Simulation summary

Within DD-PBE0 on HSE06 geometries, a substitutional N impurity at the Si site (NSi) in zinc-blende Si0.5Ge0.5 (an ordered alloy, charge 0, spin 1/2, about Td symmetry, nucleus: Ge with 4 Si at 2.40 to 2.41 Å, 8.05 Å from the atom with the most spin, mean of 12 alike) is found to have a N↑ − N↓ in the atom's Voronoi cell of 0.004 electrons.